Calculated properties

formula  system  theory  remark  Wiberg index of the scissile Zn–Se bond to the leaving group  net atomic charge of the zinc centre from intrinsic atomic orbitals [e]  IAO partial charge of the leaving selenium atom [e]
transition state 2 for oxidative attack of aqueous H2O2 on the Zn-Se bond of the ZnSe model cluster Zn(OH)(H2O)2-SeH  3 further explicit waters, etchant at 1 mol/L, multistep oxidation; at this point: Se-O forms, Zn-Se breaks, O-O breaks and H transfer  ωB97M-V/SMD//B3LYP-D4  probably too high, as this functional overestimates saddles with a long O-O bond  0.20  1.52  -0.58